Simulation summary

PdSe3Si in C2/m, monoclinic by AMSET without the carriers' screening of phonons (r2SCAN's bands fitted to HSE06's, with spin-orbit coupling) => doping-optimised p-type AMSET power factor along the most favourable axis at 900 K 34.6 μW/(cm K²), hole conductivity σp from AMSET (10¹⁹ holes/cm³, 900 K) 6 S/cm, μh (p = 10¹⁹ cm⁻³, 900 K, AMSET) 4 cm2/V·s